compound  space group  system  theory  calculated minimum vertical band gap [eV]
AlAsGaSb  P3m1  (0001)-plane biaxial strain: -1.2%  PBEsol  0.331
MgLaAuP2  P3m1  -  HSE06  1.481
GaN5Sc3Y  R3m  -  HSE06  2.311
Cs2RbRhF6  R-3  -  DD-r²SCANH  8.078